{"formula": "CaO2", "sg": "P3121", "case": "gap: G0W0", "xc": "the Bethe-Salpeter equation (on r²SCAN's bands)", "BSE binding energy of the lowest singlet exciton [eV]": 2.641, "E(first non-dark singlet) − E(S1) [meV]": 0.000, "singlet–triplet energy gap ΔEST [meV]": 1141.5}